Ca3MnNiO6 (R-3c): calculated and measured properties

Lattice constant a: calculated: PBE+U 9.197 Å | lab: 9.096 Å (K4CdCl6 type)
Lattice constant c: calculated: PBE+U 10.65 Å | lab: 10.567 Å (K4CdCl6 type)